compound, symmetry, system, functional, remark, result
diffusion of the O interstitial or interstitialcy along the Σ5 (210)[001] symmetric tilt grain boundary in rock-salt TiN, -, -, GGA-PBEsol, not checked against measurements, segregation energy relative to the same defect in bulk TiN (negative = favourable) -5.22 eV
α-quartz SiO2, P3221, "vacancy of Si next to interstitial H, net spin 1 μB at charge -2 and 0 μB at charge -3, in a metastable form at charge -3", DD-r²SCAN, one charge is never the lowest (negative U); an unsure charge correction; such values missed their lab check, "E_em for electron capture at q = -2 (vertical, if radiative) 0.33 eV; vertical optical ionization energy, electron to the conduction band, initial charge state -3 5.00 eV; vertical emission energy for radiative capture of a hole by the defect in charge state -3 5.58 eV; vertical valence-band-to-defect transition energy, initial charge -2 10.25 eV"
reactant complex of the gas-phase ligand exchange Al(C2H5)2(CH3) + Al(CH3)3 → Al(C2H5)(CH3)2 + Al(C2H5)(CH3)2, -, singlet, ωB97X-D3(BJ), -, bond distance d_Al–C of the longer bond created by the reaction 3.73 angstrom; MBO of the longer Al–C bond formed by the reaction 0.00
Ga dangling bond with two As and one O back-bond near the Al₂O₃/cation-terminated In₀.₅Ga₀.₅As(001) interface, -, "0.5 Å into the In0.5Ga0.5As from interface 2, the lower cation-terminated (001) face of In0.5Ga0.5As against Al2O3, total charge 0, reaction: among the atoms of Ga-H + HCl, a step that breaks Ga-H, Al-O, Al-O and O-H and forms Ga-Cl, In-Cl and H-H", r2SCAN meta-GGA, "one path at one site in one model; the start was held apart, and is no minimum; the path dips below its start; the start differs between HSE06 and r2SCAN; not checked against measurements", ΔE_rxn -1.83 eV